{"compound": "ordered Ga₀.₁₂₅Al₀.₈₇₅N", "space_group": "#8", "system": "scandium incorporated on the gallium sublattice (Sc_Ga), ordered phase of the alloy", "method": "hybrid DFT (HSE06)", "only thermodynamically stable charge state [e]": 0.00}
{"compound": "Ge4SeS3", "space_group": "P-1", "system": "interstitial Na, an ordered alloy", "method": "hybrid DFT (HSE06)", "remark": "the carriers may be the host's own; a lower state may be missing; a further charge may be stable; this method missed its lab check", "only thermodynamically stable charge state [e]": 1}
{"compound": "ordered Mg₀.₁₂₅Zn₀.₈₇₅Se", "space_group": "#216", "system": "nickel incorporated on the magnesium sublattice (Ni_Mg), ordered phase of the alloy", "method": "DD-RSH-CAM", "remark": "this method missed its lab check", "only thermodynamically stable charge state [e]": 0.00}
{"compound": "zinc-blende CdS", "space_group": "F-43m", "system": "Sr on Cd's site", "method": "hybrid DFT (HSE06)", "only thermodynamically stable charge state [e]": 0.00}